Simulation summary

Q: What does r2SCAN give for Ga5P2As3 (Imm2)?
A: The heat of formation is -0.48 eV per atom.

Q: What does PET-OMat-S (machine-learned potential) give for Ta4W2Mo3 (P-3m1)?
A: The heat of formation is -0.14 eV per atom.